According to HSE06-D3(BJ)//r²SCAN+rVV10, the reaction Y* + 3 HCl(g) + N2H4(g) → Y vacancy holding 3 H + YCl3(N2H4)(g) at a top Y atom (originally bonded to 5 O) on clean (111) surface of bixbyite Y$_2$O$_3$ (1.94 nm² surface cell) (remark: not checked against measurements) has an energy change of the overall reaction per etched atom of -1.70 eV.
At the transition-state theory with Eckart tunneling on PBE0-D3(BJ)//ωB97X-D3(BJ) level, the gas-phase protolysis WBr5 + CH3CH2OH → W(CH3CH2O)Br4 + HBr (remark: the same calculation in ωB97M-V missed its lab check on rates; strong spin-orbit coupling is left out) shows a log₁₀ of the rate coefficient in cm³ molecule⁻¹ s⁻¹ at 100 °C in the high-pressure limit of -14.0, a log₁₀ of the rate coefficient in cm³ molecule⁻¹ s⁻¹ at 200 °C in the high-pressure limit of -14.3, a log₁₀ of the rate coefficient in cm³ molecule⁻¹ s⁻¹ at 300 °C in the high-pressure limit of -14.4 and a log₁₀ of the rate coefficient in cm³ molecule⁻¹ s⁻¹ at 400 °C in the high-pressure limit of -14.5.